compound & functional & unit-cell edge length a [Å] & c lattice constant [Å] & experiment \\
\hline
alpha-Ti & r2SCAN & 2.934 & 4.641 & a = 2.95, c = 4.683 Å (α, hcp) \\